Calculated properties

## amorphous In-Ga-Zn-O (In:Ga:Zn = 2:1:1), O atom (of a hydroxyl; neighbours In at 2.13 Å (which has 4 O), In at 2.39 Å (6 O), In at 2.57 Å (6 O); H at 0.968 Å; 0.97 Å from the defect) at interstitial H (charge +1; as a hydroxyl; nearest metals In at 2.6 Å, In at 2.8 Å, In at 2.8 Å, In at 3.0 Å and Ga at 3.1 Å)
LAK with a full core hole on r2SCAN geometries results
remark: such values missed their lab check; a learned potential made the glass
O K-edge absorption onset shift relative to the same atom without the defect: 1.94 eV
ΔE_centroid (O K-edge XAS, relative to the same atom without the defect): 0.69 eV

## dissociative electron ionisation of an isolated WCl2Br3 molecule into WCl2Br2⁺, atomic bromine and 2 outgoing electrons
CCSD(T)//ωB97X-D3(BJ) results
remark: not checked against measurements; some of this molecule's thresholds have a large triples correction
thermochemical onset at 0 K: 10.00 eV

## amorphous GaZnO_x (Ga/Zn = 1/2), Zn atom (with a share of the trapped electrons; neighbours O at 1.96, 2.06 and 2.15 Å; nearest metal Ga at 2.43 Å; 6.21 Å from the defect) at interstitial H (charge -1; as a hydroxyl; nearest metals Ga at 2.3 Å, Zn at 2.4 Å, Zn at 2.6 Å, Zn at 2.7 Å and Zn at 3.0 Å)
r2SCAN results
remark: a learned potential made the glass; metals trap two of the electrons, and in HSE06 such forms are almost never as stable as charge +1; includes a lasting rearrangement of the glass
change in atomic-sphere s occupancy Δns (same atom, with the defect minus without): 0.07

## amorphous In-Ga-Zn oxide (In:Ga:Zn = 3:1:1), In atom (neighbours O at 2.06, 2.09, 2.10, 2.12 and 2.18 Å; nearest metal In at 3.19 Å; 2.17 Å from the defect) at an O vacancy with one H 2.9 Å away (charge 0; as H on metal; the missing O was bonded to 2 In, 1 Ga and 1 Zn; the metals nearest to the vacant site are Ga at 1.6 Å, In at 2.2 Å, In at 2.3 Å, Zn at 2.4 Å and Ga at 3.2 Å)
HSE06 on r2SCAN geometries results
remark: a learned potential made the glass; the structure isn't a minimum in HSE06; it may ionize in a larger cell; this form is never the stable one in HSE06
integrated s spin density within the atom's PAW sphere: 0.003 electrons
on-site p spin magnetisation within the PAW radius: 0.002 electrons
d-projected spin population within the atomic PAW sphere: 0.004 electrons

## zb-AlN:Be,Si with Be on 4.17% and Si on 4.17% of cation sites, zero pressure, one Al44Be2Si2N48 SQS
r2SCAN+rVV10 results
average AIM (Bader) charge of Al: 2.49 e
average AIM (Bader) charge of Si: 3.15 e
average AIM (Bader) charge of Be: 1.73 e
average AIM (Bader) charge of N: -2.49 e

## perovskite-type CaTiO3 in which barium replaces 6 of the calcium atoms and zirconium replaces 6 of the titanium atoms in 8 formula units, one special quasirandom structure, stress-free, space group P1
r2SCAN+rVV10 results
remark: not checked against measurements
average Ti–ligand bond length: 1.939 angstrom
shortest Ti–ligand distance: 1.804 angstrom
effective coordination number (ECoN) of Ti: 4.9
maximum atomic displacement of Ti relative to its ideal position: 0.22 angstrom
maximum atomic displacement of O relative to its ideal position: 0.50 angstrom

## anatase TiO2 (I41/amd) with Ta on 6.25% of the Ti sites (1.8×10²¹ cm⁻³), periodic array of neutral dopants, at the undoped r2SCAN lattice, site symmetry -42m
r2SCAN results
remark: not checked against measurements
average Ta nearest-neighbor distance: 1.967 angstrom
shortest Ta nearest-neighbor distance: 1.946 angstrom
largest first-shell Ta–neighbor separation: 2.010 angstrom
Ta off-centering distance: 0.00 angstrom
⟨dNN⟩ of the replaced atom in the pure host: 1.951 angstrom

## amorphous GaZnO_x (Ga/Zn = 5/1), O atom (bonded to 2 Ga and 2 Zn; to 2 Ga and 1 Zn without the defect; 2.62 Å from the defect) at an O vacancy holding two H (charge 0; as two H on metals; the missing O was bonded to 3 Ga; nearest metals Ga at 1.7 Å, Ga at 1.9 Å, Ga at 2.1 Å, Zn at 2.9 Å and Ga at 3.0 Å)
LAK on r2SCAN geometries results
remark: such values missed their lab check; a learned potential made the glass
¹⁷O QCC (C_Q): 2.13 MHz

## adsorbed Mg cluster of size n = 6 on Mo(110), most stable flat-lying geometry
r2SCAN+rVV10 results
minimum intra-cluster Mg-Mg bond length: 3.06 angstrom
shortest distance to a surface Mo atom: 2.77 angstrom
net atomic charge summed over the cluster, Bader method: 6.51 e
Hirshfeld-partitioned net spin moment on the supported cluster: 0.0 Bohr magnetons
cluster–support adhesion energy, E_adh (gas-phase cluster fixed in the adsorbed geometry as reference, positive for binding): 12.76 eV

## GaN [F-43m], (110) surface, 19.1 Å slab, relaxed in the 1×1 cell, cut between atomic planes 1.59 Å apart, with Ga and N outermost on both sides, for the N atom 1.60 Å below the outermost atom
r2SCAN results
vertical shift from the bulk lattice site (positive towards the vacuum): 0.00 angstrom
lateral atomic relaxation from the bulk-truncated position: 0.01 angstrom
partial charge from Bader analysis: -1.60 e
d_min(N-Ga): 1.934 angstrom

## amorphous In-Ga-Zn oxide (In:Ga:Zn = 2:1:2), O atom (bonded to 2 In and 1 Ga; 2.71 Å from the defect) at interstitial H (charge -1; as a hydroxyl; nearest metals Zn at 2.4 Å, In at 2.5 Å, Zn at 2.6 Å, Zn at 3.0 Å and In at 3.0 Å)
LAK on r2SCAN geometries results
remark: such values missed their lab check; a learned potential made the glass; it may ionize in a larger cell; metals trap two of the electrons, and in HSE06 such forms are almost never as stable as charge +1; includes a lasting rearrangement of the glass
¹⁷O QCC (C_Q): 4.89 MHz

## aqueous conversion of [Cu(C10H13N2O8)]⁻ (distorted octahedral, doublet, ligand bound by 2 amine N and 4 carboxyl O, protonated at carboxyl O) to [Cu(C10H13N2O8)(H2O)]⁻ (square pyramidal, doublet, ligand bound by 2 amine N and 2 carboxyl O, protonated at carboxyl O), balanced by liquid water; ligand, in any protonation state: ethylenediaminetetraacetate
PBE0-D3(BJ)/SMD//B3LYP-D4 with no outer waters results
remark: not checked against measurements
ΔG°(25 °C): 12.6 kJ/mol

## amorphous SiOCN with 11 at.% H (Si40O40N18C10H14 model), reaction Si-C + H2S → Si-SH + H-C of one molecule with one Si-C bond, one typical site, d(Si–C) = 1.86 Å, ∠Si–C–X = 109°, 110° and 112° to this bond, attacked Si coordination 2 O + 1 N + 1 C, leaving C coordination 2 H + 2 Si
PBE0-D3(BJ) on r2SCAN+rVV10 geometries results
remark: the same calculation in r2SCAN+rVV10 missed its lab check on reaction energies; the glass is a bond-switching model
product-state energy with the free molecule plus empty glass as the zero of energy (negative = more stable): -0.04 eV

## near-interfacial V_O in a stack of nitrided SiO2 on the polar basal planes of 4H-SiC, 0.4 Å into the amorphous SiO2 from interface 1, the Si face, (0001), of 4H-SiC against nitrided SiO2, total charge 0, reaction: Si-Si + NH3 → Si-NH2 + H-Si
HISS results
remark: one path at one site in one model; an end point may not be fully relaxed; may include a change elsewhere in the stack; the path dips below its start; not checked against measurements
initial-state energy, EIS, with the lone neutral site and NH3 in the gas phase as the energy zero: 0.21 eV

## Ir(C2H4)2Cp adsorbed on Ir(211) precovered with 7.7 NH per nm², A = 1.82 nm²
rev-vdW-DF2 results
net Bader charge of the adsorbate: -0.48 e
adsorption-induced work function change: 0.11 eV
highest unscaled harmonic adsorbate frequency ω_max: 3139 1/cm

## amorphous In-Zn oxide (In:Zn = 1:1), In atom (with a share of the trapped electrons; neighbours O at 2.08, 2.12, 2.47 and 2.56 Å; nearest metal Zn at 2.54 Å; 1.86 Å from the defect) at an O vacancy holding one H (charge -1; as H on metal; the missing O was bonded to 1 In and 2 Zn; nearest metals Zn at 1.7 Å, In at 1.9 Å, Zn at 2.0 Å, Zn at 3.1 Å and Zn at 3.4 Å)
r2SCAN results
remark: a learned potential made the glass; it may ionize in a larger cell; metals trap two of the electrons, and in HSE06 such forms are almost never as stable as charge +1
change in atomic-sphere s occupancy Δns (same atom, with the defect minus without): 0.17

## missing gallium atom with 3 added H near the interface of amorphous SiO2 on amorphous InGaZnO4, 2.6 Å from interface 1 on the amorphous InGaZnO4 side
r2SCAN results
remark: one site in one model; a metastable level in HSE06; the glass itself may hold the carrier; includes a wider rearrangement of the stack; the same calculation in HSE06 missed its lab check
defect level (+2/+1) above EV of a-InGaZnO4: 1.28 eV

## CO2 on Ni/Si-terminated NiSi(111) in the presence of preadsorbed CO (8.6 × 10¹⁴ cm⁻²), A = 1.16 nm²
RPBE//rev-vdW-DF2 results
remark: the same calculation in rev-vdW-DF2 missed its lab check on clean surfaces; the layer rearranges into a higher form than its reference, and a lower one may exist
adsorption energy E_ads (negative = bound): 0.54 eV
change in adsorbate binding energy from the clean surface (positive = weakened, negative = strengthened): 0.84 eV

## transition state for the abstraction channel leading to VOCl2 + CH3Cl in the gas-phase reaction of VOCl3 with CH3, doublet reaction channel
ωB97X-D3(BJ) results
length of the V-Cl bond being cleaved: 2.13 angstrom
Mayer bond order for the V-Cl bond being cleaved: 1.04
d(C–Cl) of the forming bond: 2.58 angstrom
BO_Mayer(C–Cl) of the forming bond: 0.18

## non-crystalline SiO2 carrying 4.1 OH per nm² of surface, Cl atom (in Cl2Ge; bonded to Ge; one of 2 alike) of the adsorbed product of the step O-H* + O-GeCl3* → (O)2GeCl2* + HCl (earlier: GeCl4 binds at O-H and loses Cl as HCl), adsorbate coverage of 0.69 per nm²
r2SCAN ΔSCF on r2SCAN+rVV10 geometries results
remark: not checked against measurements; one small patch, and a learned potential made the glass; the surface is metastable, as it has a lower form; the product may have lower forms
EB(Cl 2p3/2) − EB(Cl 2p3/2, Cl bonded to Ge in GeCl4 gas): -0.68 eV
Cl 2p3/2 BE shift, initial-state part (reference: Cl bonded to Ge in gas-phase GeCl4): -0.06 eV
final-state effect on the Cl 2p3/2 core-electron binding energy shift from Cl bonded to Ge in gaseous GeCl4: -0.62 eV

## gas-phase dissociative electron attachment e⁻ + ZnCl2(SMe2) → ZnCl(SMe2) + Cl⁻
CCSD(T)//ωB97X-D3(BJ) results
remark: not checked against measurements
thermochemical onset at 0 K: 1.11 eV

## reaction Ni(tmeda)Cl2* → NiCl2* + tmeda* on Al-terminated NiAl(100), tmeda: tetramethylethylenediamine
optB88-vdW//rev-vdW-DF2 results
remark: this method puts whole depositions too far uphill
reaction energy with each species adsorbed separately: 0.05 eV

## bare Ta(110), reaction OMe* → H2C=O* + H* (ligand's decomposition on a metal; following MeOH → OMe* + H), 1.23 nm² cell
RPBE//r2SCAN+rVV10 results
activation energy: 0.95 eV
activation energy of the reverse reaction: 1.07 eV

## non-crystalline Ga2O3, Ga atom (neighbours O at 1.93, 1.94, 1.95 and 2.09 Å; nearest metal Ga at 2.97 Å; 1.82 Å from the defect) with the most spin in its sphere at an O vacancy holding one H (charge 0; as H on metal; the missing O was bonded to 3 Ga; nearest metals Ga at 1.6 Å, Ga at 1.8 Å, Ga at 2.3 Å, Ga at 3.3 Å and Ga at 3.7 Å)
HSE06 on r2SCAN geometries results
remark: a learned potential made the glass; this form is never the stable one in HSE06
integrated s spin density within the atom's PAW sphere: 0.152 electrons
on-site p spin magnetisation within the PAW radius: 0.096 electrons
d-projected spin population within the atomic PAW sphere: 0.010 electrons